Computed values

r²SCAN predicts that hexagonal NiVGe (space group P-6m2, No. 187) has a R(589 nm) of 47.44 %, a n(589 nm) of 3.553, a n(193 nm) of 1.870 and an absorption index k at 193 nm of 2.148. PBEsol gives tetragonal PtYPO (space group P4/nmm, No. 129) a R(589 nm) of 23.31 %, a n(589 nm) of 2.854, an absorption index k at 589 nm of 0.183, a n(193 nm) of 2.325 and an absorption index k at 193 nm of 1.479. TM gives tetragonal Ga2ZnCoSr (space group P4/mmm, No. 123) a R(589 nm) of 52.44 %, a n(589 nm) of 4.147, an absorption index k at 589 nm of 2.896, a n(193 nm) of 1.049 and an absorption index k at 193 nm of 1.946. PBEsol gives orthorhombic Ti3TaC2Ge2 (space group Pmm2, No. 25) (+1.6% [001] uniaxial strain) a R(589 nm) of 48.98 %, a n(589 nm) of 3.823, an absorption index k at 589 nm of 2.591, a n(193 nm) of 1.544 and an absorption index k at 193 nm of 2.533. mBJ gives monoclinic TaAs2 (space group C2/m, No. 12) (applied [010]–[001] shear of +1.5%) a R(589 nm) of 48.01 %, a n(589 nm) of 4.792, an absorption index k at 589 nm of 1.822, a n(193 nm) of 1.737 and an absorption index k at 193 nm of 2.788. PBEsol gives RuAg3Co2 (space group P3m1) a R(589 nm) of 72.14 %, a n(589 nm) of 2.051, an absorption index k at 589 nm of 4.488, a n(193 nm) of 1.073 and an absorption index k at 193 nm of 1.718. WC predicts that orthorhombic Sn3S (space group Pmm2, No. 25) has a R(589 nm) of 59.14 %, a n(589 nm) of 3.017, an absorption index k at 589 nm of 3.660, a n(193 nm) of 0.874 and an absorption index k at 193 nm of 2.036. PBEsol gives Ba2BiPbS6 (space group P4/mmm) a R(589 nm) of 23.86 %, a n(589 nm) of 2.449, an absorption index k at 589 nm of 0.985, a n(193 nm) of 1.341 and an absorption index k at 193 nm of 1.397. PBEsol+D3(BJ) gives trigonal ZnHg2SeTe2 (space group P3m1, No. 156) a R(589 nm) of 36.74 %, a n(589 nm) of 3.535, an absorption index k at 589 nm of 1.337, a n(193 nm) of 1.504 and an absorption index k at 193 nm of 2.196. r2SCAN+rVV10 predicts that graphite (C) (space group P63/mmc) (+1.5% uniaxial strain along [1-100]) has a R(589 nm) of 27.13 %, a n(589 nm) of 2.489, an absorption index k at 589 nm of 1.221, a n(193 nm) of 0.836 and an absorption index k at 193 nm of 0.581. When unstrained C (graphite, P63/mmc) is measured, the refractive index is 2.52 (at 550 nm, ellipsometry). PBEsol gives hexagonal Ni6Pt2LaCaB2 (space group P6/mmm, No. 191) ((0001) biaxial strain, ε∥ = +2%, ε⊥ = 0) a R(589 nm) of 58.21 %, a n(589 nm) of 3.313, an absorption index k at 589 nm of 3.620, a n(193 nm) of 1.412 and an absorption index k at 193 nm of 1.757. r²SCAN gives orthorhombic Al3Fe5 (space group Cmmm, No. 65) (+1.5% [001] uniaxial strain) (remark: doubtful: it relaxed to a cell whose proportions differ from the given one's by over 8%) a R(589 nm) of 50.23 %, a n(589 nm) of 2.970, an absorption index k at 589 nm of 2.848, a n(193 nm) of 1.859 and an absorption index k at 193 nm of 2.029. mBEEF gives Ti3Fe4In (space group P4/mmm) a R(589 nm) of 55.50 %, a n(589 nm) of 5.057, an absorption index k at 589 nm of 2.961, a n(193 nm) of 1.141 and an absorption index k at 193 nm of 2.287. r²SCAN gives tetragonal Nb4O5 (space group P4_2/nmc, No. 137) (biaxial ε∥ = -1.2%, (100) plane) a R(589 nm) of 41.42 %, a n(589 nm) of 4.252, an absorption index k at 589 nm of 1.204, a n(193 nm) of 1.727 and an absorption index k at 193 nm of 1.350. r²SCAN gives Hf2VAl (space group P4/mmm) (on the lattice of Hf2VIn) (remark: doubtful: the cells may be in different spin or electronic states, so their differences needn't come from the stated change) a R(589 nm) of 52.47 %, a n(589 nm) of 4.212, an absorption index k at 589 nm of 2.878, a n(193 nm) of 1.190 and an absorption index k at 193 nm of 1.972. PBEsol gives orthorhombic Al8Ni2PtIrCo4 (space group Fmm2, No. 42) a R(589 nm) of 45.74 %, a n(589 nm) of 2.431, an absorption index k at 589 nm of 2.480, a n(193 nm) of 2.188 and an absorption index k at 193 nm of 2.295. rev-vdW-DF2 gives monoclinic AuAgS2 (space group C2/m, No. 12) (biaxial ε∥ = +0.75%, (010) plane) a R(589 nm) of 45.89 %, a n(589 nm) of 2.682, an absorption index k at 589 nm of 2.504, a n(193 nm) of 1.504 and an absorption index k at 193 nm of 1.892. r²SCAN predicts that tetragonal PdFeSc4 (space group P4/mmm, No. 123) has a R(589 nm) of 51.04 %, a n(589 nm) of 2.236, an absorption index k at 589 nm of 2.792, a n(193 nm) of 1.077 and an absorption index k at 193 nm of 2.033. r²SCAN gives tetragonal PbAlBa2S6 (space group P4/mmm, No. 123) a R(589 nm) of 13.62 %, a n(589 nm) of 1.815, an absorption index k at 589 nm of 0.693, a n(193 nm) of 2.050 and an absorption index k at 193 nm of 1.863. r²SCAN gives tetragonal NiCuRh8 (space group P4/mmm, No. 123) (under 8 GPa pressure) a R(589 nm) of 81.22 %, a n(589 nm) of 2.115, an absorption index k at 589 nm of 5.946, a n(193 nm) of 0.775 and an absorption index k at 193 nm of 2.115. OFR2 gives trigonal BiIn4 (space group P-3m1, No. 164) a R(589 nm) of 86.38 %, a n(589 nm) of 1.566, an absorption index k at 589 nm of 6.279, a n(193 nm) of 0.150 and an absorption index k at 193 nm of 1.885. r²SCAN predicts that tetragonal SnAg3Pt4 (space group I4/mmm, No. 139) (biaxial ε∥ = +1.2%, (110) plane) has a R(589 nm) of 57.64 %, a n(589 nm) of 2.480, an absorption index k at 589 nm of 3.363, a n(193 nm) of 1.480 and an absorption index k at 193 nm of 1.674. MS-PBEl predicts that cubic Zr3MgC (space group Pm-3m, No. 221) has a R(589 nm) of 48.36 %, a n(589 nm) of 3.751, an absorption index k at 589 nm of 2.546, a n(193 nm) of 1.635 and an absorption index k at 193 nm of 2.159. r²SCAN predicts that tetragonal Ag4Ni5 (space group I4/mmm, No. 139) (at the lattice parameters of Pd5Ag4) has a R(589 nm) of 63.09 %, a n(589 nm) of 1.830, an absorption index k at 589 nm of 3.439, a n(193 nm) of 0.977 and an absorption index k at 193 nm of 1.481. PBEsol gives Nb5Mo3 (space group P4/mmm) (at 10 GPa) a R(589 nm) of 59.09 %, a n(589 nm) of 3.263, an absorption index k at 589 nm of 3.706, a n(193 nm) of 1.000 and an absorption index k at 193 nm of 2.924. PBEsol gives trigonal LuYN2 (space group P-3m1, No. 164) a R(589 nm) of 28.85 %, a n(589 nm) of 2.876, a n(193 nm) of 2.434 and an absorption index k at 193 nm of 1.193. r²SCAN predicts that 2H-NiSrO3 (under 9 GPa pressure) (remark: doubtful: two programs disagree under PBEsol) has a R(589 nm) of 35.75 %, a n(589 nm) of 3.940, an absorption index k at 589 nm of 0.353 and an absorption index k at 193 nm of 0.838. r2SCAN+D3(BJ) predicts that trigonal Ga2Al4As3Bi3 (space group P3m1, No. 156) has a R(589 nm) of 38.83 %, a n(589 nm) of 4.106, an absorption index k at 589 nm of 0.883, a n(193 nm) of 1.029 and an absorption index k at 193 nm of 2.450. r²SCAN gives inverse perovskite InSc3N a R(589 nm) of 45.06 %, a n(589 nm) of 3.358, a n(193 nm) of 1.165 and an absorption index k at 193 nm of 2.085. MS1 predicts that Sr2HfSbO6 (space group P21/c) has a R(589 nm) of 9.536 %, a n(589 nm) of 1.893, an absorption index k at 589 nm of 0.024, a n(193 nm) of 2.809 and an absorption index k at 193 nm of 0.878. PBEsol predicts that Rb2N2F (space group C2/m) has a R(589 nm) of 0.546 %, a n(589 nm) of 1.140, an absorption index k at 589 nm of 0.074, a n(193 nm) of 1.674 and an absorption index k at 193 nm of 0.056. r²SCAN predicts that tetragonal PtAg3Co3Rh (space group P-4m2, No. 115) has a R(589 nm) of 66.77 %, a n(589 nm) of 2.222, an absorption index k at 589 nm of 4.045, a n(193 nm) of 1.171 and an absorption index k at 193 nm of 1.548.